Simulation summary

We ran r2SCAN on r2SCAN+rVV10 geometries on an F atom (bonded to C; one of 6 alike) of intact adsorbed hexafluoroacetylacetone (enol) on hydroxylated monoclinic HfO2(-111) slab carrying 2.3 terminal OH groups, 2.3 bridging OH groups and 2.3 H2O molecules per square nanometer of surface (adsorbate coverage of 0.76 per nm²) (remark: at best metastable, as a reacted form is lower; a bond of the surface opens) and found that its ground-state Bader charge of F is -0.66 e, its Bader charge on F in the core-hole state, including the charge of the hole is 0.07 e, its Bader electrons gained by the adsorbate upon core-hole creation (overestimates the charge transfer) is 0.11 and its spread of the F 1s initial-state shifts across like atoms (highest minus lowest) is 0.21 eV.

We ran r2SCAN on r2SCAN+rVV10 geometries on a Nb atom (bonded to 5 Cl, and to O of the surface) of intact adsorbed NbCl5 on Si(100)-(2×1), with one OH and one H on each dimer, and every OH on the same side of the row (coverage 0.85 per nm²) (remark: the surface is metastable, as it has a lower form) and found that its ground-state Bader charge of Nb is 2.45 e.

We ran r2SCAN+rVV10 on a single Ir adatom on bare InP(110) (remark: probably depends on the cell's size) and found that its perpendicular height at the transition state for the most favourable hop, referenced to the clean surface's highest atom is -0.44 Å, its atoms-in-molecules (AIM) charge at the saddle point of the minimum-barrier hop is -0.54 e and its absolute value of the Hirshfeld-projected spin moment on the adatom, easiest-hop TS is 0.50 μ_B.

When interstitial Si near the interface of Si4O5N2 on Si(001) (1.6 Å into the Si from interface 1, bonded to 5 Si at charge +2, bonded to 4 Si at charge -1, Fermi level at the VBM of Si, against Si) is calculated with HSE06 (remark: one site in one model; the defect moves or rebonds away from this site; its depth differs with its charge; not checked against measurements), the E_form(q = +2) is 2.83 eV.

We ran DD-PBE0 on HSE06 geometries on the Si_{Hf}–Al_{Si} center in zircon-type HfSiO4 (charge -2, spin 1/2, about C1 symmetry, nucleus: O with 1 Si at 1.60 Å and 1 Hf at 2.14 Å, 2.42 Å from the atom with the most spin) and found that its a_iso(¹⁷O) is -91.3 MHz, its ¹⁷O anisotropic HFCC A_aniso (A∥ = A_iso + 2A_aniso) is -7.43 MHz, its ¹⁷O quadrupolar coupling constant CQ is 2.65 MHz and its site spin magnetisation (Voronoi-cell integration) is 0.063 electrons.

When the reaction SiH3N(CH3)2* → N(CH3)2* + SiH3* on Ru/Si-terminated CsCl-type RuSi(110) precovered with 12.3 O per nm² (slab cell with a surface area of 0.97 nm²) is calculated with rev-vdW-DF2 (remark: this method missed its lab check on clean surfaces' barriers; the surface itself rearranges; counts from the reactant's rearranged layer; the top may be too high, as its layer is in a higher form than the reactant's; the search may have missed a lower arrangement of the layer; may include a further rebuilding of the surface; it binds differently on the clean surface), the transition-state energy relative to that on the clean surface, both referenced to the gas phase is 2.54 eV.

When an O atom (bonded to 1 In and 2 Zn; to 1 In and 3 Zn without the defect; 2.67 Å from the defect) at interstitial H (charge +1; as a hydroxyl; nearest metals Zn at 2.4 Å, Zn at 2.4 Å, Zn at 2.5 Å, Zn at 2.5 Å and In at 3.0 Å) in amorphous indium-zinc oxide (1:3 In:Zn) is calculated with r2SCAN (remark: such values missed their lab check; a learned potential made the glass; includes a lasting rearrangement of the glass; the sign means little, as η is near 1), the ¹⁷O quadrupole coupling C_Q (eQV_zz/h) is -3.52 MHz and the η (EFG) is 0.95.

We ran r2SCAN on r2SCAN+rVV10 geometries on a surface Cu atom (bonded to 8 Cu, and to Mg of the adsorbate; level with the adsorbate-free surface's top heavy atom; one of 4 alike) beside reacted MgCp2 (split into C5H5Mg (on Cu) and C5H5 (on Cu)) on Cu(100) (clean surface) (adsorbate coverage of 0.99 per nm²) (remark: other products may be lower) and found that its ground-state Bader charge of Cu is -0.18 e, its Bader charge on Cu in the core-hole state, including the charge of the hole is 0.27 e and its spread of the Cu 2p3/2 initial-state shifts across like atoms (highest minus lowest) is 0.06 eV.

We ran harmonic transition-state theory on rev-vdW-DF2 on the reaction Co(EtCp)* → Co(cyclo[C(CHCH3)CHCHCHCH])* + H* on Co/Si-terminated CoSi2(110) (remark: this method missed its lab check on barriers; the surface itself rearranges) and found that its log₁₀(k_−1/s⁻¹), reverse step, per site with θ = 1 for each reacting adsorbate, T = 300 °C is 8.0.

We ran DD-RSH-CAM on Cu on Hf's site in HfZrO4 in Cmmm (remark: not converged with the cell's size; less sure for a partly filled d or f shell; the carriers may be the host's own; a charge may not be stable; this method missed its lab check) and found that its transition level ε(1+/0) measured from the VBM is 1.57 eV and its donor ionization energy (1+/0) is 4.95 eV.

We ran r2SCAN+rVV10 on a slab model of the orthorhombic Pca21 ZrO2 (001) surface (free-standing, 6 cation layers) (Sn-doped in the outermost cation plane of the positive polar face, 1 Zr replaced per 1×2 cell of 53 Å², 2 OH⁻ per cell added to that face and 2 H⁺ to the negative face, polar axis c) (remark: not checked against measurements) and found that its mean doping-induced bond-vector change in cation layer 1 from the positive polar face is 0.07 Å, its mean doping-induced bond-vector change in cation layer 2 from the positive polar face is 0.05 Å, its mean doping-induced bond-vector change in cation layer 3 from the positive polar face is 0.02 Å, its mean doping-induced bond-vector change in cation layer 4 from the positive polar face is 0.01 Å, its mean doping-induced bond-vector change in cation layer 5 from the positive polar face is 0.00 Å and its mean doping-induced bond-vector change in cation layer 6 from the positive polar face is 0.00 Å.

We ran rev-vdW-DF2//r2SCAN+rVV10 on the reaction H2S(g) → SH* + H* (dissociative adsorption) at neighbouring atoms of two dimers in one row (bare Ge and bare Ge) on clean Ge(001)-2x1 (in-plane supercell area 2.56 nm²) (remark: not checked against measurements) and found that its energy of adsorption before reaction, with negative values for bound states is -0.66 eV and its reaction energy ΔE, separated reactants → product is -1.19 eV.

When the gas-phase dissociative electron attachment e⁻ + W(CO)4(NCMe) → W(CO)4⁻ + MeCN (NCMe: acetonitrile) is calculated with PBE0-D3(BJ)//ωB97X-D3(BJ) (remark: not checked against measurements), the thermochemical reaction threshold ΔE(0 K) is -0.35 eV.

When Zr in place of one Ni atom in the top plane of the Ni-terminated δ-Ni2Si(100) surface (axes b < a < c) is calculated with rev-vdW-DF2 (remark: this method missed its lab check on pure metals), the ΔE_seg (this site minus the equivalent site at 4.4 Å depth) is -0.69 eV.

When the reaction N2H4* → NH2NH* + H* on Ru(0001) precovered with 2.0 CH2CHCHCH2 per nm² (1.02 nm² cell) is calculated with optB88-vdW//rev-vdW-DF2 (remark: not checked against measurements), the energy of reaction with all species adsorbed separately is -0.73 eV.

We ran r2SCAN+rVV10 on AsH3 adsorbed on α-cristobalite SiO2(101) with 4.9 F per nm² (molecularly adsorbed at 0.61 per nm²) and found that its total Bader charge summed over the adsorbate atoms, net of nuclear charge is 0.03 e and its adsorption-induced vacuum level shift is -0.10 eV.

When a Ga atom (with a share of the trapped electrons; neighbours O at 1.86, 1.86 and 1.87 Å; nearest metal Zn at 2.53 Å; 1.71 Å from the defect) at an O vacancy with one H 2.1 Å away (charge -1; as H on metal; the missing O was bonded to 1 Ga and 3 Zn; the metals nearest to the vacant site are Ga at 1.7 Å, Zn at 1.8 Å, Zn at 2.0 Å, Zn at 2.6 Å and Zn at 2.7 Å) in amorphous phase of InGaZnO4 (270 K/ps quench) is calculated with HSE06 ΔSCF on r2SCAN geometries (remark: not checked against measurements; a learned potential made the glass; it may ionize in a larger cell; metals trap two of the electrons, and in HSE06 such forms are almost never as stable as charge +1; includes a lasting rearrangement of the glass; without the cell's charged background, about 0.2 eV higher per unit of positive charge), the XPS chemical shift ΔEb of the Ga 2p level relative to its mean in the defect-free film is -1.66 eV.

We ran harmonic transition-state theory on r2SCAN+rVV10//rev-vdW-DF2 on SiH3CH3* → CH3* + SiH3* on tetragonal MoSi2(112) (Si-terminated) with 19.4 Mo/nm² preadsorbed (slab cell with a surface area of 1.24 nm²) (remark: the same calculation in rev-vdW-DF2 missed its lab check on clean surfaces' barriers; the surface itself rearranges; the layer rearranges into a lower form than its reference; an adsorbed state may be short-lived) and found that its log₁₀(k_−1/s⁻¹), reverse step, per site with θ = 1 for each reacting adsorbate, T = 300 °C is -3.5.

When the reaction Ir(hfac)(CO)2* → Ir(hfac)(CO)* + CO* on Ir(211) precovered with 2.2 Si per nm² (1.82 nm² cell, hfac: hexafluoroacetylacetonate) is calculated with optB88-vdW//rev-vdW-DF2 (remark: the same calculation in rev-vdW-DF2 missed its lab check on clean surfaces' barriers), the energy barrier for the surface reaction from the adsorbed initial state is 0.08 eV and the ETS − E(gas-phase reactant) is -3.33 eV.

We ran PBEsol on r2SCAN geometries on Ta diffusing interstitially in ZrSi2 in #63 (lattice parameters ordered b > a > c) (remark: not checked against measurements) and found that its migration energy along [100] is 1.83 eV, its migration barrier within the (010) plane is 1.89 eV, its upper bound on the 3D migration barrier is 5.07 eV and its transition-state solution energy of Ta, highest saddle, vs. elemental bulk Ta is 4.79 eV.

We ran HSE06 on Zr_Al near the a-ZrO2/a-Al2O3 interface (at a depth of 0.8 Å in amorphous Al2O3 from interface 1, 5-fold coordinated by O) (remark: one site in one model; the glass itself may hold the carrier; includes a wider rearrangement of the stack; not converged with the cell's size; this method missed its lab check) and found that its Fermi level above the amorphous Al2O3 VBM at which charge states 0 and -1 have equal formation energy is 4.44 eV and its Ec − E(0/-1), amorphous Al2O3 is 0.99 eV.

We ran r2SCAN on a free-standing 1.05 nm diameter [110] nanowire of HfN in Fm-3m (24 atoms per repeat, as Hf12N12) (remark: magnetic here, unlike the bulk, perhaps spuriously) and found that its density of states at the Fermi level is 0.178 states/(eV atom).

We ran rev-vdW-DF2//r2SCAN+rVV10 on the reaction F(g) → F(surface) on (11-20) face of 4H-SiC, initially bare, after uptake of 7.5 F per square nanometre (1.07 nm² slab cell) (remark: r2SCAN+rVV10 missed its lab check on metals) and found that its mean energy of reaction for building up this coverage from zero is -5.50 eV.

We ran r2SCAN on an O atom (bonded to 2 Ga and 1 Zn; 2.92 Å from the defect) at interstitial H (charge -1; as H on metal; nearest metals Ga at 1.6 Å, Zn at 2.1 Å, Ga at 2.9 Å, Zn at 3.0 Å and Zn at 3.3 Å) in amorphous gallium-zinc oxide (1:1 Ga:Zn) (remark: not checked against measurements; a learned potential made the glass; usually not the lowest form at this charge; without the cell's charged background, about 0.2 eV higher per unit of positive charge; with the core hole its sign may differ) and found that its initial-state O 1s core-level binding energy shift relative to the O average in the defect-free film is -0.40 eV and its change in the atom's initial-state O 1s binding energy on introducing the defect is -0.11 eV.

When the Mg_{Al}–Hf_{Al} center in rhombohedral LaAlO3 in #167 (q = 0) is calculated with r2SCAN (remark: such values missed their lab check, which had only other elements), the initial-state La 3d core-level binding-energy shift relative to the perfect crystal, averaged over 3 atoms 4.6 Å from the defect center is -0.06 eV.

We ran LAK on r2SCAN geometries on an H atom (neighbours Ga at 1.56 Å (which has 3 O); nearest O at 2.57 and 2.72 Å) at an O vacancy holding two H (charge +2; as one H on metal and a hydroxyl; the missing O was bonded to 3 Ga; nearest metals Ga at 1.5 Å, Zn at 2.9 Å, Ga at 3.0 Å, Ga at 3.0 Å and Ga at 3.0 Å) in amorphous phase of In-Ga-Zn-O with 1:4:1 cation stoichiometry (remark: such values missed their lab check, which had only other elements; a learned potential made the glass; includes a lasting rearrangement of the glass) and found that its ²H quadrupole coupling C_Q (eQV_zz/h) is 0.078 MHz and its η (EFG) is 0.04.

We ran r2SCAN on a single Au impurity in carbon-doped silicon oxide (SiCOH) with 25% CH2 bridging (average of the lowest-energy sites of the cells) (remark: not checked against measurements; the glass is a bond-switching model; inside a band) and found that its transition level ε(3+/1+) measured from the VBM is -0.45 eV.

When the gas-phase dissociative electron attachment e⁻ + SiPhF2 → SiPhF⁻ + F is calculated with CCSD(T)//ωB97X-D3(BJ) (remark: not checked against measurements), the thermochemical reaction threshold ΔE(0 K) is 4.21 eV.

When a shorted capacitor of polar (Pca21) HfO2 (111) between Ru(0001) electrodes (6 cation planes thick, hcp Ru strained to fit the film, abrupt single-domain model, polarization counted from cubic fluorite, with 1/2 O removed and 1/2 N added for each outermost cation at its top interface, polarized toward the top interface) is calculated with PBEsol on r2SCAN+rVV10 geometries (remark: not checked against measurements; includes any change in the interface's reconstruction), the energy change from the stoichiometric interface (relative to O2 and N2 at 0 K, uncorrected) is 1.76 eV per O replaced.

When a single W adatom on Mo(110) under 1.5% of biaxial tension is calculated with r2SCAN+rVV10 (remark: not checked against measurements), the adatom migration barrier for hopping in the most favourable direction is 0.725 eV.

When a single Y adatom on clean AlN(10-10) is calculated with HSE06+D3(BJ)//r2SCAN+rVV10 (remark: the same calculation in r2SCAN+rVV10 missed its lab check on metal adatoms), the E_ads (vs. isolated atom, negative = bound) is -4.401 eV.

We ran PBEsol on r2SCAN geometries on an extra Sb atom in amorphous AlN (charge -1, Fermi level at mid-gap, mean over cells' lowest sites) (remark: not checked against measurements; a learned potential made the glass) and found that its E_sol (ref. bulk Sb) is 3.58 eV and its E_sol (ref. free Sb atom) is 0.48 eV.